Simulation summary

a (101)-oriented MnGa$_{3}$ surface (space group P4$_{2}$/mnm, #136) was studied in r2SCAN, where its work function equals 4.37 eV. Cr3Si-type Mo$_{3}$Sn was studied in r2SCAN, where its density equals 10.22 g/cm³, its energy above competing phases equals 55 meV/atom, its cohesive energy equals 4.98 eV/atom and its states at Fermi level equals 0.55 per eV per atom. Rb$_{2}$Al$_{2}$O(OH)$_{6}$ (space group Aea2, #41) was studied in the RPA on the volume (on r2SCAN's orbitals), where its volume by the RPA equals 11.99 Å³ per atom. Ti$_{2}$VO$_{4}$ (space group C2/m, #12) was studied in r2SCANh, where its formation energy equals -3.00 eV/atom.